Simulation summary

compound, space group, case, theory, DOS within ~0.2 eV of EF [states/eV per atom], mean biaxial stress (tension positive) [GPa]
Ni2GeSi, P21/m, +1% biaxial strain in the (001) plane, PBEsol, 0.262, 2.740